First-principles data

| Compound | Symmetry | Theory | Bulk modulus K [GPa] |
|---|---|---|---|
| Zn12SbAs7O24 | P1 | DFT (PBEsol) | 28 |
| Rh3NiZn4 | P4/mmm | DFT (PBEsol) | 193 |